Computed values

SrGe2F6 (No. 12), (201) face, F-terminated, with GeF2 beneath, from the bulk band edges
functional: r²SCAN+rVV10
conduction band minimum below the vacuum level: 2.38 eV

HoIr2 (Fd-3m), (311) surface, ending in Ho over 3 Ir
functional: r²SCAN
work function Φ: 3.92 eV